Calculated properties

Q: What does RPBE ΔSCF on r2SCAN+rVV10 geometries give for a C atom (bonded to 2 H and 2 C; one of 2 alike) of intact adsorbed BuSH on uncovered (110) face of molybdenum (adsorbed at an areal density of 0.89/nm²) (remark: not checked against measurements; at best metastable, as a reacted form is lower; the hole is probably overscreened in this small cell; a charge-transfer final state, so the main line may lie higher)?
A: The core-level C 1s binding-energy shift (relative to C bonded to 2 H and 2 C in gaseous BuSH, the lower in binding energy of 2 such, after adding the adsorbate-free surface's work function) is -0.98 eV.

Q: What does PBEsol on r2SCAN+rVV10 geometries give for a perovskite (BaTiO3)_8 cell with In occupying 1 and Ta occupying 1 of the Ti positions (lowest-energy configuration found, zero stress, space group Cm, pseudocubic axes with a ≤ b ≤ c) (remark: not checked against measurements)?
A: The mean Born effective charge of Ta along a is 7.88 e, the mean Born effective charge of Ta along b is 7.88 e, the mean Born effective charge of Ta along c is 6.54 e, the mean Born effective charge of In along a is 4.22 e, the mean Born effective charge of In along b is 4.22 e and the mean Born effective charge of In along c is 4.09 e.

Q: What does LAK ΔSCF on r2SCAN geometries give for an O atom (neighbours Ga at 1.85 Å (which has 4 O), Ga at 1.98 Å (5 O), In at 2.25 Å (5 O); 2.39 Å from the defect) at an O vacancy (charge +2; the missing O was bonded to 2 Ga and 1 Zn; nearest metals Zn at 2.1 Å, Ga at 2.4 Å, Zn at 2.9 Å, Ga at 2.9 Å and In at 3.1 Å) in InGaZnO4 (amorphous) (remark: not checked against measurements; a learned potential made the glass; without the cell's charged background, about 0.2 eV higher per unit of positive charge)?
A: The core-level O 1s binding-energy shift (relative to its element's mean in the defect-free film) is 0.15 eV.

Q: What does harmonic transition-state theory on rev-vdW-DF2 give for the reaction Ir(C2H4)2(Cp)* → Ir(cyclo[CCHCHCHCH])(C2H4)2* + H* on Ir(111) precovered with 5.0 O per nm² (1.61 nm² cell) (remark: this method missed its lab check on clean surfaces' barriers; the barrier may be too low, as DFT didn't follow the whole path; any barrier to entering the layer is left out; no saddle, as the path falls straight to the products; may be too fast, as any rise to the separated fragments isn't counted)?
A: The log10 of the reaction probability per collision from the gas (300 °C, if the layer doesn't block it) is 0.0.

Q: What does PBEsol (partly with r2SCAN force constants) + T-matrix and Boltzmann transport give for interstitial Na in C [Fd-3m] (charge -1, no free-carrier scattering, 1e20 defects/cm³) (remark: the same calculation in r2SCAN missed its lab check on dopants that give free carriers; from a small supercell, whose images affect the defect strongly)?
A: The lattice thermal conductivity at 300 K (free paths limited by boundaries to 20 nm) is 55.2 W/(m K), the lattice thermal conductivity at 300 K (free paths limited by boundaries to 100 nm) is 121 W/(m K) and the lattice thermal conductivity at 300 K (free paths limited by boundaries to 1000 nm) is 204 W/(m K).

Q: What does r2SCAN+rVV10 give for monoclinic Hf0.5Zr0.5O2 (P21/c) alloyed with Y and P at 3.12% and 3.12% of the metal sites, respectively (zero pressure, one Hf15Zr15YPO64 SQS)?
A: The mean Born effective charge of Y is 3.94 e, the mean Born effective charge of Hf is 5.21 e, the mean Born effective charge of Zr is 5.22 e, the mean Born effective charge of P is 4.14 e and the mean Born effective charge of O is -2.57 e.

Task: estimate the r2SCAN on r2SCAN+rVV10 geometries result for the reaction Si-O + H2 → Si-H + H-O of one molecule with one Si-O bond in densified amorphous SiO2 (at one 1.63 Å bond picked as typical, with the attacked Si bonded to 4 O, and the leaving O to 2 Si at an angle of 131° to the bond) (remark: the same calculation in r2SCAN+rVV10 missed its lab check on reaction energies; the glass is a bond-switching model).
Answer: reaction energy (from the free gas and the empty glass, negative if favourable) 1.89 eV

Task: estimate the PBEsol + Landauer transport result for Mn-for-Al substitution at the Σ11 (113)[1-10] STGB of L1₂-ordered Al3Sc (segregant areal density 0.9 nm^-2) (remark: the same calculation in r2SCAN missed its lab check on pure metals' clean boundaries; what a magnetic solute adds depends strongly on the functional; may not be converged).
Answer: specific resistance added to the clean boundary's -0.060 fΩ m², specific resistance 1.65 fΩ m², mean electron reflection probability 48.7 % and Landauer conductance per area 0.2947 ×10¹⁵ S/m²

Task: estimate the r2SCAN-D4//ωB97X-D3(BJ) result for the product complex of the gas-phase protolysis Rh(OH)2F4 + H2O → Rh(OH)3F3 + HF (quartet) (remark: not checked against measurements).
Answer: enthalpy at 298 K relative to the separated reactants -18.5 kJ/mol

Task: estimate the HSE06 ΔSCF on r2SCAN geometries result for Te_As–V_As in GaAs (charge +2, atom: Te with 4 Ga at 2.66 to 2.94 Å, part of the defect) (remark: such values missed their lab check, which had only other elements; one k-point can split like atoms by about 0.3 eV).
Answer: core-level Te 3d binding-energy shift (relative to Te on As's site at charge +1) 0.03 eV

Q: What does ωB97M-V/SMD//B3LYP-D4 give for the fourth transition state in the aqueous cleavage of the Ga-O bond of Ga(OH)2(H2O)-OSi(OH)3 (a cluster model of a silicate of Ga) by H2O2 (keeping its O-O bond) (3 further explicit waters, etchant at 1 mol/L, a path on which the metal first binds the new group; at this point: Ga-O breaks)?
A: The Ga-O Wiberg bond order (bond to the leaving group) is 0.11, the intrinsic atomic orbital charge on the central Ga is 1.36 e and the intrinsic atomic orbital charge on the leaving O is -0.90 e.

Q: What does HSE06-D3(BJ)//r2SCAN+rVV10 give for the ligand transfer F* + Hacac → acac* + HF, which hands acac to a top Al atom (originally bonded to 5 F) on α-AlF3(11-20) slab (simulation cell with a 1.39 nm² cross-section parallel to the surface) (remark: r2SCAN+rVV10 missed its lab check on barriers; a lower path may exist; the product has a lower form; the saddle may be that of another motion)?
A: The overall barrier (largest rise from any state to a later one, desorption included) is 1.41 eV.

Task: estimate the PBEsol result for a triangular Co_15 island on the (0001) face of hexagonal Co [P63/mmc] (no reconstruction, monatomic height, on regular lattice sites, (6×6) surface cell, bounded by A-type steps with square microfacets).
Answer: work function 4.52 eV

Task: estimate the r2SCAN+rVV10 result for a polar orthorhombic Hf0.5Zr0.5O2(001) thin film (space group Pca2_1) with silicon-terminated CoSi2(001) top and bottom electrodes shorted together (8 cation planes thick, ordered alloy, fluorite-type CoSi2 strained to fit the film, abrupt single-domain model, polarization counted from cubic fluorite, with 1/2 O added and 1/2 H added for each outermost cation at its top interface, polarized toward the top interface, planes counted from the interface that the polarization points away from) (remark: not checked against measurements; the electrode is strained by up to 5.1%; an electrode reconstructed).
Answer: density of states at the Fermi level in cation plane 1 0.062 per eV per cation, density of states at the Fermi level in cation plane 2 0.0080 per eV per cation, density of states at the Fermi level in cation plane 3 0.00030 per eV per cation, density of states at the Fermi level in cation plane 4 7.3e-05 per eV per cation, density of states at the Fermi level in cation plane 5 0.00028 per eV per cation and density of states at the Fermi level in cation plane 6 0.0021 per eV per cation

Q: What does ωB97X-V give for the post-reactive complex in the gas-phase reaction of Mo(CH3O)2F4 with CH3OH to give Mo(CH3O)3F3 and HF (calculated as a singlet)?
A: The Mo-F distance (bond that the reaction breaks) is 3.80 Å, the Mo-F Mayer bond order (bond that the reaction breaks) is 0.02, the H-O distance (bond that the reaction breaks) is 3.01 Å, the H-O Mayer bond order (bond that the reaction breaks) is 0.00, the Mo-O distance (bond that the reaction forms) is 1.81 Å and the Mo-O Mayer bond order (bond that the reaction forms) is 1.13.

Task: estimate the PBEsol ΔSCF on r2SCAN+rVV10 geometries result for a Cl atom (bonded to In, and to Rh of the surface; one of 3 alike) of intact adsorbed InCl3 on bare Rh(111) (coverage 1.01 per nm²) (remark: not checked against measurements; at best metastable, as a reacted form is lower).
Answer: core-level Cl 2p3/2 binding-energy shift (relative to Cl bonded to In in gaseous InCl3, after adding the adsorbate-free surface's work function) -2.94 eV

Task: estimate the r²SCAN result for Cr_Ga in cubic ordered Ga0.75Al0.25P [P-43m] (alloy with an ordered atomic arrangement).
Answer: local moment on the Cr atom (charge -1, in its PAW sphere) 3.14 μB and local moment on the Cr atom (charge -2, in its PAW sphere) 3.43 μB

Task: estimate the r2SCAN+rVV10 with HSE06 band edges result for H_As in tetragonal ordered AlSb0.5As0.5 [P-4m2] (alloy with an ordered atomic arrangement) (remark: a charge may not be stable).
Answer: lowest stable charge -1 e

Q: What does r2SCAN with a full core hole give for an O atom (neighbours Zn at 1.96 Å (which has 4 O), Zn at 1.99 Å (3 O), Zn at 2.06 Å (4 O), Zn at 2.10 Å (5 O); 2.49 Å from the defect) at an O vacancy (charge 0; the missing O was bonded to 1 Ga and 2 Zn; nearest metals Zn at 1.6 Å, Zn at 1.6 Å, Ga at 1.6 Å, Zn at 3.2 Å and Zn at 3.4 Å) in amorphous Ga-Zn oxide (Ga:Zn = 1:5) (remark: such values missed their lab check; a learned potential made the glass)?
A: The shift of the onset of the O K-edge absorption (relative to the same atom without the defect) is -0.36 eV and the shift of the centroid of the O K-edge absorption (relative to the same atom without the defect) is -0.16 eV.

Task: estimate the r²SCAN result for a Ga atom (bonded to 4 O; 3.98 Å from the defect) at an O vacancy (charge +2; the missing O was bonded to 3 Ga; nearest metals Ga at 1.9 Å, Ga at 2.1 Å, Ga at 2.4 Å, Ga at 3.5 Å and Ga at 3.5 Å) in Ga2O3 (amorphous) (remark: not checked against measurements; a learned potential made the glass; without the cell's charged background, about 0.2 eV higher per unit of positive charge; with the core hole its sign may differ).
Answer: initial-state Ga 1s binding-energy shift (relative to its element's mean in the defect-free film) 0.05 eV and initial-state Ga 1s binding-energy shift (relative to the same atom without the defect) 0.13 eV

Q: What does r²SCAN give for a Ga atom (bonded to 4 O at 1.84 to 1.87 Å) in amorphous In-Ga-Zn-O (In:Ga:Zn = 1:1:4) (pristine, quenched model 5) (remark: such values missed their lab check; a learned potential made the glass; the sign means little, as η is near 1)?
A: The quadrupole coupling C_Q of ⁷¹Ga is 4.5 MHz and the field-gradient asymmetry η is 0.94.

Q: What does LAK on r2SCAN geometries give for an In atom (bonded to 5 O; 3.51 Å from the defect) at an O vacancy holding one H (charge +1; as H on metal; the missing O was bonded to 3 In and 1 Ga; nearest metals Ga at 1.8 Å, In at 2.2 Å, In at 2.3 Å, In at 2.8 Å and Ga at 3.4 Å) in amorphous ternary oxide containing indium and gallium in a mole ratio of 3 to 1 (remark: such values missed their lab check, which had only other elements; a learned potential made the glass)?
A: The quadrupole coupling C_Q of ¹¹⁵In is 173 MHz.

Q: What does r2SCAN+rVV10 give for (Ca, Zr) co-doped layered hexagonal AlN with 8.33% Ca and 8.33% Zr on the cation sites, layers held flat (film constrained in plane to the (0001) net of the wurtzite phase, equibiaxial strain -3%, alloy modeled by one Al40Ca4Zr4N48 SQS)?
A: The volume per cation site is 21.17 Å³, the c/a ratio is 1.625 and the mean in-plane stress (positive if tensile) is -34.1 GPa.

Task: estimate the r2SCAN+rVV10 result for rocksalt-structured AlN with 25% of its cation sites taken by Be and 25% by Si (zero pressure, one Al24Be12Si12N48 SQS).
Answer: volume per cation site 15.54 Å³

Task: estimate the r2SCAN+rVV10 result for GaN(10-10), with one OH on each top Ga and one H on each top N, after adsorbing 2.0 HF per nm² (0.99 nm² cell) (remark: a rebuilt layer, which a real surface needn't reach).
Answer: mean Bader charge before the modification (surface O bonded to 1 H of the added atoms) -1.26 e and mean Bader charge after the modification (surface O bonded to 1 H of the added atoms) -1.23 e

Q: What does PBE0-D3(BJ)/SMD//B3LYP-D4 give for HF-induced Ti–O bond scission in TiF3-OSi(OH)3 (a cluster representing titanium silicate) in water (pathway with the entering group first bound to the metal, at 1 M etchant with 3 more explicit waters) (remark: this method missed its lab check; the change with temperature is unreliable; the metal has fewer neighbors than in many solids, so may react far more easily than its film; the metal may hold too few waters; ωB97M-V's barriers on metals are below measured ones; forms with a further bridge, which can be much lower, were left out)?
A: The log10 of the Eyring rate per bond in s⁻¹ (80 °C, 1 mol/L of etchant) is 7.8.

Q: What does harmonic transition-state theory on optB88-vdW//rev-vdW-DF2 give for the reaction Si2Cl6* → 2 SiCl3* on Si-terminated PtSi(011) (axes b < a < c) precovered with 3.8 PF3 per nm² (1.58 nm² cell) (remark: the same calculation in rev-vdW-DF2 missed its lab check on clean surfaces' barriers; the layer has a lower arrangement that the search missed; the surface itself rearranges; only an estimate, as no saddle converged; may be too fast, as any rise to the separated fragments isn't counted)?
A: The log10 of the forward rate constant in s⁻¹ (200 °C) is 1.6, the log10 of the forward rate constant in s⁻¹ (300 °C) is 3.3, the log10 of the forward rate constant in s⁻¹ (400 °C) is 4.5 and the log10 of the reaction probability per collision from the gas (300 °C, if the layer doesn't block it) is -7.9.

Task: estimate the DD-RSH-CAM result for Pd_i in stibnite Sb2S3 [Pnma].
Answer: distance from the Pd atom to its nearest neighbour, S (charge +4) 2.43 Å, distance from the Pd atom to its nearest neighbour, S (charge +2) 2.37 Å, distance from the Pd atom to its nearest neighbour, S (charge +1) 2.28 Å, distance from the Pd atom to its nearest neighbour, S (charge 0) 2.21 Å and distance from the Pd atom to its nearest neighbour, S (charge -2) 2.44 Å

Q: What does LAK on r2SCAN geometries give for an In atom (bonded to 6 O; 3.53 Å from the defect) at an O vacancy holding one H (charge +1; as H on metal; the missing O was bonded to 3 In and 1 Zn; nearest metals Zn at 2.0 Å, In at 2.1 Å, In at 2.2 Å, In at 2.8 Å and In at 3.5 Å) in amorphous In-Zn oxide (In:Zn = 2:1) (remark: such values missed their lab check, which had only other elements; a learned potential made the glass)?
A: The quadrupole coupling C_Q of ¹¹⁵In is -110 MHz.

Q: What does LAK on r2SCAN geometries give for an O atom (neighbours Zn at 1.91 Å (which has 4 O), Zn at 1.92 Å (4 O), Zn at 1.95 Å (4 O), Zn at 2.49 Å (5 O); 2.72 Å from the defect) at interstitial H (charge -1; as H on metal; nearest metals Zn at 1.6 Å, Zn at 1.9 Å, Zn at 2.1 Å, Zn at 3.0 Å and Zn at 3.1 Å) in amorphous ternary oxide containing indium and zinc in a mole ratio of 1 to 5 (remark: such values missed their lab check; a learned potential made the glass; usually not the lowest form at this charge)?
A: The quadrupole coupling C_Q of ¹⁷O is -3.66 MHz and the field-gradient asymmetry η is 0.67.

Q: What does r2SCAN+rVV10 give for a 6-atom In cluster on CH3-terminated Si(111), with one CH3 per top-layer Si atom (lowest-energy flat-lying configuration) (remark: may include a change of the surface itself)?
A: The shortest In-In distance within the cluster is 2.83 Å, the shortest distance to a surface H atom is 3.19 Å, the net Bader charge on the cluster is 0.12 e, the net Hirshfeld spin moment on the cluster is 0.0 μB and the adhesion energy against the free cluster frozen in this shape (positive if bound) is 0.83 eV.

Q: What does harmonic transition-state theory on RPBE//rev-vdW-DF2 give for the reaction AlH3(N(CH3)3)* → AlH2(N(CH3)3)* + H* on Al-terminated Al3Ti(110) precovered with 6.4 I per nm² (1.4 nm² of surface per periodic cell) (remark: an adsorbed state may be short-lived; the layer has a lower arrangement that the search missed; may be too fast, as any rise to the separated fragments isn't counted; the reactant is unbound in this method, so this means little)?
A: The log10 of the forward rate constant in s⁻¹ (200 °C) is 12.3, the log10 of the forward rate constant in s⁻¹ (300 °C) is 12.5 and the log10 of the forward rate constant in s⁻¹ (400 °C) is 12.6.